Crystal	Symmetry	Case	Method	Remark	Result
β-Si₃N₄(10-10) with 4.5 NH₂/nm² and 4.5 NH/nm²	-	band of the scissor of NH2 bonded to Si (4 modes per cell) at the reacting site after the step N-H* + HfCl4 → N-HfCl3* + HCl, in-plane cell area of 1.3 nm²	DFT (PBEsol)	not checked against measurements; the product may have lower forms; rough, from few k-points	I_IR per cell (in-plane, x + y) 42 km/mol
cyclo[CH(SiI)CHCHCHCH]* → cyclo[CH(Si)CHCHCHCH]* + I* on the Ni/Si-terminated NiSi(010) surface (axes b < a < c)	-	-	harmonic transition-state theory on optB88-vdW//rev-vdW-DF2	the same calculation in rev-vdW-DF2 missed its lab check on barriers; the saddle has no imaginary mode on a rigid slab	log10 of the forward rate constant in s⁻¹ at 200 °C 9.1; log10 of the forward rate constant in s⁻¹ at 300 °C 9.8; log10 of the forward rate constant in s⁻¹ at 400 °C 10.2; log10 k_b (s⁻¹ per site, unit coverages) at 300 °C 9.4
zircon-type ZrSiO₄	-	oxygen-site vacancy next to hydrogen in an interstitial position, defect charge -2, electron spin 1/2, point symmetry ~C1	HSE06 hybrid DFT	-	combined contribution of all hydrogen atoms to the net spin magnetisation 0.11 electrons; combined contribution of all oxygen atoms to the net spin magnetisation 0.20 electrons; combined contribution of all silicon atoms to the net spin magnetisation 0.07 electrons; combined contribution of all zirconium atoms to the net spin magnetisation 0.62 electrons
unsupported (001) slab of rutile TiO₂ (space group P42/mnm) containing 10 cation layers	-	2×2 lateral supercell (A = 84 Å²), top and bottom surfaces each carrying 8 HF	one-shot HSE06 on r2SCAN+rVV10 orbitals and geometries	not checked against measurements; sensitive to the arrangement of H; one-shot gaps come out too wide in this compound; the k-mesh can miss a band edge	EA (bulk band edge, higher-vacuum-level surface) 4.54 eV; bulk-based EA of the surface with the lower E_vac 4.52 eV
N_O substitutional defect near the SiO₂/Al₀.₂₅Ga₀.₇₅N interface, polar-face model	-	Al₀.₂₅Ga₀.₇₅N(000-1)/a-SiO₂, N face, interface 2, 2.5 Å into a-SiO₂, site coordinated by 2 Si	HISS	one site in one model; the same calculation in HSE06 missed its lab check	spacing of the (q/q−1) and (q+1/q) charge transition levels, U_eff = ε(q/q−1) − ε(q+1/q), at q = 0 1.17 eV
tetragonal (P42/nmc) Hf0.75Zr0.25O2 with Sc on 6.25% of the cation sites and compensating vacancies on 1.56% of the O sites	-	stress-free, one quasi-random Hf23Zr7Sc2O63 cell	r2SCAN+rVV10	this method missed its lab check	energy relative to the polar orthorhombic Pca2_1 phase 45.4 meV per formula unit
reaction of HF with Si(OSiH₃)₂(OH)–OH (model compound for SiO₂) that cleaves the Si–O linkage in aqueous solution	-	3 additional explicit water molecules, 1 M etchant, associative mechanism	ωB97M-V/C-PCM//B3LYP-D4	this method missed its lab check	per-bond log10 TST rate (rate in s⁻¹) for 1 M etchant at T = 25 °C 1.5
clean TiN(100) surface	-	ordered monolayer of the carboxylic acid C12H25NO2 (R-COOH → RCOO* + ½ H2, R = 11-aminoundecyl), 3.74 × 10¹⁴ molecules/cm², 1 per cell	BEEF-vdW on rev-vdW-DF2 geometries	this kind of calculation missed its lab check; such changes were mostly too negative	overlayer-induced change in work function ΔW -0.17 eV
Pd₂Al₃	P-3m1	unsupported (11-20) film with a thickness of 0.42 nm, made, 2-layer slab	RPBE on rescaled r2SCAN geometries	-	DOS at E_F 0.766 states/(eV atom)
amorphous indium-gallium oxide (2:1 In:Ga)	-	H atom (neighbours Ga at 1.54 Å (which has 4 O); nearest O at 2.59 and 2.59 Å; H at 2.26 Å) at an O vacancy holding two H (charge 0; as two H on metals; the missing O was bonded to 1 In and 2 Ga; nearest metals Ga at 1.9 Å, Ga at 2.0 Å, In at 2.5 Å, In at 3.1 Å and In at 3.3 Å)	LAK on r2SCAN geometries	such values missed their lab check, which had only other elements; a learned potential made the glass	nuclear quadrupole coupling constant C_Q of ²H 0.079 MHz; quadrupole asymmetry parameter η 0.06
corundum (Al₂O₃)	-	fluorine-on-oxygen substitution next to a zinc-on-aluminum substitution, charge -1, spin 1/2, about C1 symmetry, nucleus: O with 4 Al at 1.85 to 2.02 Å, 3.1 Å from the atom with the most spin	r2SCAN on HSE06 geometries	this charge is never the stable one	electric quadrupole interaction constant eQV_zz/h of O-17 2.50 MHz; local spin population from Voronoi analysis 0.071 electrons
quartz (SiO₂)	P3₂21	boron in an interstitial position, total spin moment of 1 μB in the 0 charge state and 0 μB in the -1 charge state, with a metastable structure in the -1 charge state	DD-r2SCAN	one charge is never the lowest (negative U); a lower electronic state was found; such values missed their lab check	lattice relaxation energy in charge state 0, starting from the relaxed structure of charge state -1 2.78 eV; lattice relaxation energy in charge state -1, starting from the relaxed structure of charge state 0 2.21 eV
[Fe(C₆H₄O₂)₂]2- in aqueous media	-	square planar, quintet, ligand bound by 4 phenolic O; ligand, in any protonation state: catecholate	ωB97M-V/SMD//B3LYP-D4 with no outer waters	-	bond order (Wiberg) between Fe and the ligand phenolic O 0.27
the gas-phase ligand exchange SiCl(CH3)3 + GeH4 → SiH(CH3)3 + GeH3Cl	-	-	PBE0-D3(BJ)//ωB97X-D3(BJ)	not checked against measurements	Δ_rH(298 K) 48.8 kJ/mol
Ag diffusion in bulk fcc Ir	-	-	r2SCAN meta-GGA	this method missed its lab check	substitutional silver energy relative to the most stable silver state there 0.00 eV; energy of the Ag–vacancy complex on Ir sites above the most stable Ag configuration there 1.46 eV
cleavage of the Ti–O bond by aqueous OH⁻ in the Ti(OH)₃-OTi(OH)₃ cluster model of TiO₂	-	no extra explicit H2O, [etchant] = 1 M, hydrolytic pathway	LC-ωPBE-D3(BJ)/SMD//B3LYP-D4	this method missed its lab check; the change with temperature is unreliable; the metal has fewer neighbors than in many solids, so may react far more easily than its film; the metal may hold too few waters; with so few waters the barrier may be far off; ωB97M-V's barriers on metals are below measured ones; forms with a further bridge, which can be much lower, were left out	per-bond log10 TST rate (rate in s⁻¹) for 1 M etchant at T = 80 °C 8.0
RuAl	Pm-3m	Si_Al + O_i defect complex, CsCl prototype, 108-site supercell, pair distance 3.36 Å, no common host neighbour, O coordinated by 2 Al	r2SCAN meta-GGA	-	closest O-Al contact 1.80 angstrom
one Si atom on free-standing monolayer h-BN with a six-atom hole (one ring) whose 6 rim atoms each carry one H	-	-	rev-vdW-DF2 on r2SCAN+rVV10 geometries	barely checked against measurements; a lower state that displaces an atom of the sheet isn't counted	BE at the most stable site (vs. gas-phase atom, positive if bound) 1.20 eV; ΔE vs a pristine-sheet adatom (deepest site) -0.43 eV
zinc-blende GaP	-	nitrogen-on-phosphorus substitution next to a gallium-site vacancy, charge -3, atom: P with 3 Ga at 2.31 to 2.32 Å, 2.1 Å from the defect	HSE06 ΔSCF on r2SCAN geometries	such values missed their lab check, which had only other elements; one k-point can split like atoms by about 0.3 eV	binding-energy shift of the P 2p photoemission peak from its position in the defect-free material -1.67 eV
4H-SiC	P6₃mc	chlorine-on-carbon substitution next to a phosphorus-on-silicon substitution, 4H polytype, charge -1, spin 1/2, on the hexagonal site of C and the quasi-cubic site of Si, about C1 symmetry, nucleus: Si with 4 C at 1.88 to 1.89 Å, 2.68 Å from the atom with the most spin	DD-PBE0 on HSE06 geometries	the isotropic part lacks core polarization	Si-29 contact hyperfine constant -25.6 MHz; A_dip(²⁹Si) (A∥ = A_iso + 2A_dip) -1.52 MHz
extra F atom at an interstitial site near the amorphous Al₂O₃/amorphous InGaZn₄O₇ interface	-	host a-Al₂O₃, depth from interface 1: 5.3 Å, bonded neighbors: 2 Al at q = +1, 1 Al at q = -1	TASK	one site in one model; includes a wider rearrangement of the stack; involves a charge at which the stack's own anions bond to each other; its depth differs with its charge; the same calculation in HSE06 missed its lab check	spacing of the (q/q−1) and (q+1/q) charge transition levels, U_eff = ε(q/q−1) − ε(q+1/q), at q = 0 -0.16 eV
zinc blende ZnO with Li on 16.7% of the cation sites and Sc on 16.7% of the cation sites	-	stress-free, one quasi-random Zn32Li8Sc8O48 cell	DFT (PBEsol)	not checked against measurements	unit-cell edge length a 4.564 angstrom
the reaction Rh(CH2CHCH2)(CO)2* → Rh(CH2CHCH2)(CO)* + CO* on Al/Rh-terminated RhAl(110) precovered with 15.8 Rh per nm²	-	1.01 nm² cell	harmonic transition-state theory on r2SCAN+rVV10//rev-vdW-DF2	the same calculation in rev-vdW-DF2 missed its lab check on clean surfaces' barriers; it may split as it lands; may be too fast, as any rise to the separated fragments isn't counted	log10 of the forward rate constant in s⁻¹ at 200 °C 11.7; log10 of the forward rate constant in s⁻¹ at 300 °C 12.0; log10 of the forward rate constant in s⁻¹ at 400 °C 12.2
surface-hydroxylated m-HfO₂(001) (7.6 OH_br/nm²)	-	surface Hf atom (bonded to 6 O, and to O of the adsorbate; 1.2 Å below the adsorbate-free surface's top heavy atom) beside intact adsorbed N2O, surface coverage 0.95 nm⁻²	HSE06 ΔSCF on r2SCAN+rVV10 geometries	its lab check passed, but had no case like this; its calibration, in a metal, may not carry over; less sure for a transition metal in a compound	Hf 4f7/2 core-level binding energy (CLBE, from the surface's pre-adsorption vacuum level, aligned to one measured peak) 21.47 eV
SiO2 on Si(110)	-	O atom (bonded to 2 Si at 1.62 Å with an angle of 127°; 2.2 Å from the defect's centre; 5.3 Å into the amorphous SiO2 from the interface) at a Si dangling bond (backed by three O) with added Cl (charge 0; 4.6 Å into the amorphous SiO2 from the interface) in a stack	HSE06 hybrid DFT	one small model of the interface	IAO-derived net atomic charge q(O) in the ground state -0.91 e
HCOOH* → CHOH* + O* on Mo(110) precovered with 2.9 (CH₃)₃CN/nm²	-	in-plane cell area 1.75 nm²	harmonic transition-state theory on rev-vdW-DF2	this method missed its lab check on clean surfaces' barriers	log10 of the forward rate constant in s⁻¹ at 200 °C 9.4; log10 of the forward rate constant in s⁻¹ at 300 °C 10.1; log10 of the forward rate constant in s⁻¹ at 400 °C 10.5; log10 k_b (s⁻¹ per site, unit coverages) at 300 °C -3.5
diffusion of Au along the Cu(111)–TaN(0001) coincidence boundary, with N-terminated WC-type TaN	-	lattices matched 4:3 by surface cells, in-plane rotation 30°, TaN lattice strained to fit by -0.6% and -0.6%	r2SCAN meta-GGA	this method missed its lab check; an idealized interface	substitutional gold energy relative to the most stable gold state there 0.00 eV; energy of the Au–vacancy complex on Cu sites above the most stable Au configuration there 0.25 eV
Mg3CdTe4	P-43m	Ir on Mg's site, an ordered alloy	HSE06 hybrid DFT	a charge may not be stable	max. stable charge state q 2 e
gas-phase dissociative electron attachment e⁻ + CrO2(NMe2)2 → CrO2(NMe2) + NMe2⁻	-	-	ωB97M-V//ωB97X-D3(BJ)	not checked against measurements; the double hybrid and the other functionals disagree	thermochemical onset at 0 K 1.64 eV
zinc-blende GaSb	F-43m	manganese in an interstitial position	r2SCAN+rVV10	the guest may have taken a host atom's site; this charge state isn't settled	d_min(Mn–Ga), q = -1 2.43 angstrom
the aqueous cleavage of the Sc-O bond of Sc(OH)F(H2O)-OSc(OH)2(H2O) (a cluster model of Sc2O3) by F⁻	-	3 further explicit waters, etchant at 1 mol/L, a path on which the metal first binds the new group	r2SCAN-D4/SMD//B3LYP-D4	this method missed its lab check; the change with temperature is unreliable; the metal has fewer neighbors than in many solids, so may react far more easily than its film; the metal may hold too few waters; ωB97M-V's barriers on metals are below measured ones; forms with a further bridge, which can be much lower, were left out	per-bond log10 TST rate (rate in s⁻¹) for 1 M etchant at T = 80 °C 7.0
Si	Fd-3m	H interstitial at the perfect 60° dislocation, Burgers vector 1/2⟨110⟩, line along ⟨110⟩, glide plane (111), core structure: glide set, with a 5/7 ring and its core atoms paired along the line, one defect per 15.4 Å of line	r2SCAN meta-GGA	this method missed its lab check	defect–dislocation binding energy at E_F = E_V + 0.21 eV, positive for attraction 0.69 eV; defect–dislocation binding energy at E_F = E_V + 0.34 eV, positive for attraction 0.82 eV